InGa2Bi3 (#156), neutral In vacancy (V_In), 24-atom cell, from the pure elements by SevenNet-l3i5 (machine-learned potential) => energy of formation 0.73 eV
SrMg2CS (#156), neutral S interstitial (S_i), 30-atom cell, from the pure elements by PBE+D3(BJ) (remark: doubtful: it includes the strain energy of another functional's geometry) => energy of formation -0.40 eV
Ti2Mo2CN (#119), neutral Mo interstitial (Mo_i), 30-atom cell, from the pure elements by PBEsol (remark: doubtful: it includes the strain energy of another functional's geometry) => energy of formation 3.09 eV
Ru3CoAl6 (#156), neutral Al vacancy (V_Al) (site 2 of 6), 30-atom cell, from the pure elements by PBEsol => energy of formation 3.47 eV
ordered In0.25Ga0.75Se (#11), neutral Ga vacancy (V_Ga) (site 2 of 3), 32-atom cell, from the pure elements by r2SCAN+D3(BJ)-ATM (remark: doubtful: it includes the strain energy of another functional's geometry) => energy of formation 3.11 eV
ordered InP0.5Sb0.5 (#115), neutral In-on-Sb antisite defect (In_Sb), 32-atom cell, from the pure elements by PBE+D3(BJ) (remark: doubtful: it includes the strain energy of another functional's geometry) => energy of formation 1.40 eV
ScZrCu2 (#123), neutral Zr vacancy (V_Zr), 32-atom cell, from the pure elements by PBEsol => energy of formation 2.02 eV
In6P5Sb (#1), neutral P-on-In antisite defect (P_In) (site 5 of 6), 36-atom cell, from the pure elements by r2SCAN (remark: doubtful: it includes the strain energy of another functional's geometry) => energy of formation 2.86 eV
ordered GaTe0.25Se0.75 (#156), neutral H at an interstitial site (H_i), 32-atom cell, from the pure elements by rev-vdW-DF2 (remark: doubtful: it includes the strain energy of another functional's geometry) => energy of formation 1.30 eV
wurtzite MgTe (#186), neutral Mg interstitial (Mg_i), 36-atom cell, Te-rich by LDA (remark: doubtful: it includes the strain energy of another functional's geometry) => energy of formation 3.30 eV
Ga3SbAs2 (#156), neutral As vacancy (V_As) (site 2 of 2), 24-atom cell, from the pure elements by LDA (remark: doubtful: it includes the strain energy of another functional's geometry) => energy of formation 3.05 eV
InAlB2P4 (R3m), neutral Al vacancy, 32-atom cell, from the pure elements by PBE => energy of formation 2.46 eV
MgScGaO4 (#74), neutral O vacancy (V_O) (next to 2 Ga, 1 Mg and 1 Sc), 28-atom cell, from the pure elements by SevenNet-l3i5 (machine-learned potential) => energy of formation 5.71 eV
Hf2CN (#166), neutral C-on-N antisite defect (C_N), 28-atom cell, from the pure elements by PW91 (remark: doubtful: it includes the strain energy of another functional's geometry) => energy of formation 1.94 eV
SrCeO3 (#156), neutral Cu at an interstitial site (Cu_i), under -1.5% of biaxial strain in the (0001) plane (on the ordered crystal's own axes), 45-atom cell, from the pure elements by SevenNet-l3i5 (machine-learned potential) => energy of formation 2.16 eV
Zn2SeTe (P3m1), neutral Te vacancy, 36-atom cell, from the pure elements by PET-MAD-S 1.6+D3(BJ) (machine-learned potential) => energy of formation 3.03 eV
ordered Sc0.75In0.25N (#166), neutral Li at an interstitial site (Li_i), 32-atom cell, from the pure elements by MACE-MPA-0+D3(BJ) (machine-learned potential) => energy of formation 2.30 eV
CsSb2Se4 (#2), neutral Se-on-Sb antisite defect (Se_Sb) (3-fold site), 28-atom cell, from the pure elements by PET-OMAD-S (machine-learned potential) => energy of formation 1.29 eV
CoNi3Si8 (#65), neutral Si-on-Ni antisite defect (Si_Ni) (site 1 of 2), 24-atom cell, from the pure elements by PBE => energy of formation 3.04 eV
TaW2MoSe8 (Pmm2), neutral Se-on-W antisite (site 1 of 2), 24-atom cell, from the pure elements by PBE (remark: doubtful: it includes the strain energy of another functional's geometry) => energy of formation 3.97 eV
Mg3PAs (Pmm2), neutral Mg vacancy (site 1 of 3), 30-atom cell, from the pure elements by PBE+D3 (remark: doubtful: it includes the strain energy of another functional's geometry) => energy of formation 2.42 eV
rock-salt HfN (Fm-3m), neutral N vacancy, 32-atom cell, Hf-rich by PBEsol (remark: doubtful) => energy of formation -0.38 eV
wurtzite AlN, neutral Al vacancy (V_Al), 36-atom cell, Al-rich by SevenNet-l3i5+D3(BJ) (machine-learned potential) => energy of formation 10.17 eV
Cu2CdTiS4 (#121), neutral Ti interstitial (Ti_i), 32-atom cell, from the pure elements by PBEsol => energy of formation 0.22 eV